Computed values

BaSrCu<sub>2</sub>Si<sub>2</sub> in #187 was studied in PET-OMAD-S (machine-learned potential), where its volume equals 23.1 Å^3/atom.

Within r2SCAN meta-GGA, La<sub>8</sub>As<sub>4</sub>Sb<sub>3</sub>P in #139 (+4.5% uniaxial strain along [001], other dimensions held) is found to have a total energy per atom referenced to zero strain of 24.15 meV atom⁻¹ and a uniaxial stress (tension positive) of 4.992 GPa.

Within DFT (PBEsol), In<sub>4</sub>Al<sub>3</sub>N<sub>2</sub>P<sub>5</sub> in #160 is found to have a formation enthalpy of -0.23 eV atom⁻¹.

ZrPdAuIn in #216 was studied in optB88-vdW, where its elastic stiffness constant C<sub>44</sub> equals 61.37 GPa and its Poisson's ratio from the Hill-averaged bulk and shear moduli equals 0.396.

Rb4ZrTiAs4 in I222 was studied in DFT-LDA, where its conduction-band effective mass equals 1.34 m0.

Within DFT (PBEsol), HfMo4N4 in I4/m is found to have a near-Fermi-level density of states (DOS, window half-width ≈ 0.2 eV) of 0.461 states/eV per atom.

Ag<sub>2</sub>Te<sub>2</sub>Se in #12 was studied in r2SCAN meta-GGA, where its volume equals 26.3 Å^3/atom.

LiOsCl6 in R-3m (at 1 GPa) was studied in HSE06 hybrid DFT, where its calculated band gap equals 1.70 eV.

hemusite (Cu<sub>6</sub>SnMoS<sub>8</sub>) (+5.4% shear strain between [110] and [001]) was studied in HSE06 hybrid DFT, where its mean NN distance equals 2.295 Å, its minimum first-shell distance around Cu equals 2.307 Å and its longest center-to-vertex distance in the Cu coordination polyhedron equals 2.346 Å.

Within r2SCAN meta-GGA, SrLaAsSe in #5 is found to have a formation enthalpy of -2.05 eV atom⁻¹.

Within DFT (PBEsol), IrSbTe in #14 is found to have a θ<sub>D</sub> from elastic constants of 304.5 K.

Within HSE12s, H<sub>4</sub>MnO<sub>2</sub>F<sub>2</sub> in #12 (on the lattice of H4CuO2F2) is found to have a calculated band gap of 5.25 eV.

Within DFT (PBEsol), HgCd<sub>5</sub>S<sub>4</sub>Te<sub>2</sub> in #156 is found to have a minimum optical phonon frequency ω<sub>min</sub> at the Γ point (imaginary modes negative) of 14.74 1/cm.

BaAgCrTe<sub>3</sub> in #11 (spins ferromagnetic) was studied in HSE03, where its calculated band gap equals 0.29 eV.

Y2SiCrO8 in #82 (in the Y2SiMoO8 lattice) was studied in MGGAC, where its conduction-band effective mass equals 3.06 m0.

SiO<sub>2</sub> in #182 (-1% uniaxial strain along [1-100]) was studied in Vashishta (force field), where its total energy per atom referenced to zero strain equals 0.257 meV atom⁻¹ and its uniaxial stress (tension positive) equals -0.524 GPa.

Pd<sub>4</sub>NiCuSn<sub>2</sub> in #47 (+4.5% shear strain between [010] and [001]) was studied in MACE-MPA-0 (machine-learned potential), where its total energy per atom referenced to zero strain equals 5.967 meV atom⁻¹ and its shear stress equals 2.737 GPa.

Within DFT (PBEsol), Cr<sub>4</sub>AgZnS<sub>8</sub> in #216 is found to have a calculated band gap of 0.00 eV.

Within PET-OMAD-S (machine-learned potential), Ga2Ge2Te7 in C2/m is found to have a formation enthalpy of 0.07 eV atom⁻¹.

SrRuTeO<sub>6</sub> in #163 was studied in SCAN0, where its calculated band gap equals 3.27 eV.

Within rigid-ion Morse (force field), Li2GeO3 in Cc is found to have a minimum optical phonon frequency ω<sub>min</sub> at the Γ point (imaginary modes negative) of 117.6 1/cm.

ZrTaPt<sub>8</sub> in #65 was studied in SCAN (remark: doubtful: it includes the strain energy of another functional's geometry), where its formation enthalpy equals -0.43 eV atom⁻¹.

beta-Ga<sub>2</sub>Se<sub>3</sub> was studied in sX-LDA, where its calculated band gap equals 1.77 eV. As measured, Ga2Se3 (Cc) has a band gap of 1.96 eV (β, 300 K, indirect, electroabsorption).

Within SCAN, Mo3PtNi2 in Cmmm is found to have a near-Fermi-level density of states (DOS, window half-width ≈ 0.2 eV) of 0.853 states/eV per atom.